{"formula": "tetragonal ordered Hf₀.₇₅Zr₀.₂₅H₂", "sg": "I4/mmm", "xc": "RPA@r²SCAN", "enthalpy of mixing ΔH_mix from the I4/mmm end members ZrH₂ and HfH₂ [meV atom⁻¹]": -0.713}